Calculated properties

transition-state theory on rev-vdW-DF2//r2SCAN+rVV10 gives the reaction HfCp(NMe2)3 → C11H22HfN3* + H* (by C-H scission; HfCp(NMe2)3 = (cyclopentadienyl)tris(dimethylamido)hafnium) at a full inhibitor layer of pyrrole (bound by pyrrole → C4H4N* + ½ H2; 4.7 per nm²), less one molecule per cell, on clean (110) surface of tungsten (at a gas pressure of 10 Pa, in a 1.48 nm² simulation cell) (remark: not checked against measurements; a product has no bond to the surface, and might desorb; assumes that the H is carried off; with estimated vibrations) a common logarithm of the net per-site reaction rate in s⁻¹ at 150 °C, competition from other reactions ignored of -5.1, a common logarithm of the net per-site reaction rate in s⁻¹ at 250 °C, competition from other reactions ignored of -5.5 and a common logarithm of the net per-site reaction rate in s⁻¹ at 350 °C, competition from other reactions ignored of -5.8. transition-state theory on r2SCAN+rVV10 predicts that the reaction C3H9OSi* + H* → C3H10OSi at a full inhibitor layer of (diethylamino)trimethylsilane (bound by SiMe3(NEt2) + H* → SiC3H9* + C4H11N; 2.5 per nm²) on amorphous HfO2 with 6.7 OH per nm² (1.19 nm² cell) (remark: this method missed its lab check on layers' densities and losses; one patch of a glass that a learned potential made; the loss may only thin the layer) has a common logarithm of the net per-site reaction rate in s⁻¹ at 150 °C, competition from other reactions ignored of -4.0, a common logarithm of the net per-site reaction rate in s⁻¹ at 250 °C, competition from other reactions ignored of 0.5, a common logarithm of the net per-site reaction rate in s⁻¹ at 350 °C, competition from other reactions ignored of 3.4 and a common logarithm of the net per-site reaction rate in s⁻¹ at 450 °C, competition from other reactions ignored of 5.2. transition-state theory on ωB97M-V//r2SCAN+rVV10 predicts that the reaction Ru(dmbd)(CO)3 → RuC9H10O3(NH2)* (in which the surface's Si-N bond parts, with what it took from the surface in brackets; Ru(dmbd)(CO)3 = tricarbonyl(2,3-dimethylbutadiene)ruthenium) at a full inhibitor layer of acetylacetone (enol) (bound by Hacac + NH2* → C5H7O2* + NH3; 3.4 per nm²), less one molecule per cell, on amorphous Si3N4 with surface densities of 4.3 NH2 and 4.3 NH per nm² (at a gas pressure of 10 Pa, in a 1.16 nm² simulation cell) (remark: not checked against measurements; its edge-sharing tetrahedra may be unusually reactive; one patch of a glass that a learned potential made; the product can fall back, so it assumes a further step that takes 1 s; the slab has a lower form; with estimated vibrations) has a common logarithm of the net per-site reaction rate in s⁻¹ at 150 °C, competition from other reactions ignored of -23.3, a common logarithm of the net per-site reaction rate in s⁻¹ at 250 °C, competition from other reactions ignored of -22.0 and a common logarithm of the net per-site reaction rate in s⁻¹ at 350 °C, competition from other reactions ignored of -21.0. transition-state theory on rev-vdW-DF2//r2SCAN+rVV10 predicts that the reaction O-H* + HfI4 → O-HfI3* + HI on amorphous SiO2 with 4.1 OH per nm² (1.45 nm² cell, gas at 10 Pa) (remark: this method missed its lab check on sticking probabilities; one patch of a glass that a learned potential made; the adsorbed and transition states count from slightly different forms of the surface; the slab has a lower form) has a common logarithm of the net per-site reaction rate in s⁻¹ at 150 °C, competition from other reactions ignored of 4.0, a common logarithm of the net per-site reaction rate in s⁻¹ at 250 °C, competition from other reactions ignored of 3.9, a common logarithm of the net per-site reaction rate in s⁻¹ at 350 °C, competition from other reactions ignored of 3.7 and a common logarithm of the net per-site reaction rate in s⁻¹ at 450 °C, competition from other reactions ignored of 3.4. transition-state theory on rev-vdW-DF2//r2SCAN+rVV10 gives the reaction Hf(NMe2)4 → Hf(NMe2)3* + NMe2* (Hf(NMe2)4 = tetrakis(dimethylamido)hafnium) at a full inhibitor layer of ethanethiol (bound by EtSH → C2H5S* + ½ H2; 6.3 per nm²) on bare Ru(0001) (1.57 nm² cell, gas at 10 Pa) (remark: not checked against measurements; a structure isn't fully relaxed; from a constrained structure, not a true saddle; the final products' energy is unknown; with estimated vibrations) a common logarithm of the net per-site reaction rate in s⁻¹ at 150 °C, competition from other reactions ignored of -58.1, a common logarithm of the net per-site reaction rate in s⁻¹ at 250 °C, competition from other reactions ignored of -48.3 and a common logarithm of the net per-site reaction rate in s⁻¹ at 350 °C, competition from other reactions ignored of -41.6. transition-state theory on optB88-vdW//r2SCAN+rVV10 gives the reaction OctSH → C8H17S* + H* (by S-H scission, on the surface's metal atoms; OctSH = 1-octanethiol) on clean TiN(100) (at a gas pressure of 10 Pa, in a 1.78 nm² simulation cell) (remark: r2SCAN+rVV10 missed its lab check on sticking probabilities; a structure isn't fully relaxed; assumes that the H is carried off; crowded by its periodic images) a common logarithm of the net per-site reaction rate in s⁻¹ at 150 °C, competition from other reactions ignored of 4.3, a common logarithm of the net per-site reaction rate in s⁻¹ at 250 °C, competition from other reactions ignored of 4.3, a common logarithm of the net per-site reaction rate in s⁻¹ at 350 °C, competition from other reactions ignored of 4.2 and a common logarithm of the net per-site reaction rate in s⁻¹ at 450 °C, competition from other reactions ignored of 4.0. transition-state theory on optB88-vdW//r2SCAN+rVV10 predicts that the reaction Si(nBu)(OH)3 → C4H11O3Si* + H* (by O-H scission; Si(nBu)(OH)3 = butyltrihydroxysilane) on clean (111) surface of copper (at a gas pressure of 10 Pa, in a 0.88 nm² simulation cell) (remark: r2SCAN+rVV10 missed its lab check on sticking probabilities; assumes that the H is carried off; crowded by its periodic images) has a common logarithm of the net per-site reaction rate in s⁻¹ at 150 °C, competition from other reactions ignored of -0.4, a common logarithm of the net per-site reaction rate in s⁻¹ at 250 °C, competition from other reactions ignored of -0.6, a common logarithm of the net per-site reaction rate in s⁻¹ at 350 °C, competition from other reactions ignored of -0.8 and a common logarithm of the net per-site reaction rate in s⁻¹ at 450 °C, competition from other reactions ignored of -0.9. transition-state theory on rev-vdW-DF2//r2SCAN+rVV10 predicts that the reaction O-H* + WF6 → O-WF5* + HF at a full inhibitor layer of aniline (bound by aniline + OH* → C6H6N* + H2O; 4.5 per nm²), less one molecule per cell, on a-Al2O3 slab with 7.2 surface OH per nm² (at a gas pressure of 10 Pa, in a 1.11 nm² simulation cell) (remark: not checked against measurements; from a constrained structure, not a true saddle; one patch of a glass that a learned potential made; other bonds change too; the slab has a lower form; the true top may be higher; with estimated vibrations) has a common logarithm of the net per-site reaction rate in s⁻¹ at 250 °C, competition from other reactions ignored of -12.2, a common logarithm of the net per-site reaction rate in s⁻¹ at 400 °C, competition from other reactions ignored of -9.7 and a common logarithm of the net per-site reaction rate in s⁻¹ at 550 °C, competition from other reactions ignored of -8.0.